Simulation summary

- Ag2CuO4Sb (space group P2/c): r2SCAN+rVV10 formation energy from the elements -0.82 eV per atom
- Bi2Co2O5 (space group Pc): r2SCAN+U+rVV10 formation energy from the elements -1.17 eV per atom
- CoRu2S6 (space group Pnnm): r2SCAN+rVV10 formation energy from the elements -0.61 eV per atom
- BCoFe (space group Ima2): DFT-r2SCAN formation energy from the elements -0.23 eV per atom
- NiTi2NbN5 (space group Cm): DFT-HSE06 formation energy from the elements -1.07 eV per atom
- AlInSSe2 (space group P61): DFT-r2SCAN formation energy from the elements -0.93 eV per atom
- MgMnTa2Se6 (space group P1): r2SCAN+rVV10 formation energy from the elements -1.00 eV per atom
- Ti4Co8Sn3Si (space group I4/mmm): DFT-r2SCAN formation energy from the elements -0.44 eV per atom
- CMgN2W2 (space group P63/mmc): DFT-r2SCAN formation energy from the elements -0.78 eV per atom
- CTh (space group P63/mmc): DFT-r2SCAN formation energy from the elements -0.08 eV per atom [measured: CTh (Fm-3m): formation enthalpy = -29.6 kcal/mol (single crystal, 298 K)]
- Bi2Ca2ClO12P3 (space group P1): r2SCAN+rVV10 formation energy from the elements -2.49 eV per atom
- Fe2O5Sr (space group Cmmm): r2SCAN+U formation energy from the elements -1.79 eV per atom
- Cu3Mo (space group P-1): DFT-r2SCAN formation energy from the elements 0.05 eV per atom
- AuBaV3 (space group P4/nmm): DFT-r2SCAN formation energy from the elements -0.26 eV per atom
- As3ScW (space group I4/mmm): r2SCAN+rVV10 formation energy from the elements -0.40 eV per atom
- F2FeMoN4Si2 (space group Cm): r2SCAN+rVV10 formation energy from the elements -1.47 eV per atom
- N7Nb2Ti4 (space group P-4m2): DFT-r2SCAN formation energy from the elements -1.63 eV per atom
- CO3Ti (space group P1): r2SCAN+U+rVV10 formation energy from the elements -2.37 eV per atom
- As3CrFe3 (space group C2/m): r2SCAN+rVV10 formation energy from the elements -0.11 eV per atom
- CrO6VW (space group P-421m): r2SCAN+U formation energy from the elements -2.37 eV per atom
- LiMo2AsS3 (space group Pm): r2SCAN+rVV10 formation energy from the elements -0.88 eV per atom
- O4SSr2W (space group P-1): DFT-r2SCAN formation energy from the elements -2.70 eV per atom
- S6ScTm3 (space group C2/m): DFT-r2SCAN formation energy from the elements -2.33 eV per atom
- CoGePd (space group P-62m): DFT-r2SCAN formation energy from the elements -0.21 eV per atom